First-principles data

Calculations on the band of the Si-O stretch of O bonded to Hf and Si (one mode per cell) at the reacting site before the step O-H* + (O)2Hf(NEtMe)2* → (O)3Hf(NEtMe)* + HNEtMe (earlier: Hf(NEtMe)4 binds at O-H and loses NEtMe as HNEtMe, then the grafted group loses NEtMe as HNEtMe to another O-H) on a-SiO₂ surface at a coverage of 4.1 OH/nm² (1.5 nm² surface cell) with rev-vdW-DF2 (remark: one small patch, and a learned potential made the glass) yield a mean length of the bonds involved in the stretch of 1.624 Å.

With DFT-PBEsol, we obtain for the band of the O-H stretch of OH bonded to Al (the higher in wavenumber of 2 such; one mode per cell) at the reacting site before the step O-H* + HfCl4 → O-HfCl3* + HCl on a-Al₂O₃ surface at a coverage of 7.2 OH/nm² (1.1 nm² surface cell) (remark: one small patch, and a learned potential made the glass; other bonds also changed, which the equation doesn't show) a mean length of the bonds involved in the stretch of 0.966 Å.